Computed values

Compound, Symmetry, Method, L*, Colour parameter a*, CIE b*, C*_ab
Ni3C, P6322, r2SCAN, 72, 1, 0.00, 1
UFe8Al4, I4/mmm, r2SCAN, 82, -1, 5, 5
Sn2Sr6ON, Fm-3m, r2SCAN+rVV10, 60, -2, -4, 4
CaAg2AlS4, I-42m, r2SCAN, 50, -4, -5, 6
BiY5Se4, C2/m, r2SCAN+rVV10, 53, 12, -3, 12
AlPtSr2, R3m, r2SCAN+rVV10, 77, 3, 1, 3
Sc3Ca, P-6m2, r2SCAN, 81, -3, 0.00, 3
Ti2Si3, Fmmm, r2SCAN, 75, 1, 3, 3
Ag2Pd, I4/mmm, r2SCAN, 81, -2, 6, 6
Zn3RhSc3Ge2, P-62m, r2SCAN, 72, 8, -7, 11
AlZn2MgCa, I-4m2, r2SCAN, 85, -5, 7, 8
Pd9Zr2Sb, P4/mmm, r2SCAN, 82, -4, -1, 4
B33 PtZr, -, r2SCAN, 75, 2, 2, 3
Al4InPt3La2, P-4m2, r2SCAN, 76, 2, 1, 2
InZn2Au2Ca, P-3m1, r2SCAN, 87, -3, 2, 3
CsLiAuSb, R3m, r2SCAN+rVV10, 66, -1, -4, 4